At the r2SCAN level, KRbAsOF5 [Imm2] shows a ΔH_f of -2.54 eV per atom. According to HSE06, CdSc3O [Pm-3m] has an incompressibility of 104 GPa. At the PBEsol level, rhombohedral ordered Al0.2Sc0.4Ga0.4N [R-3m] shows a volume of 9.9 Å³ per atom. According to r²SCAN+D3(BJ), tetragonal ZnAt2 [P42/nmc] has a volume of 39.2 Å³ per atom.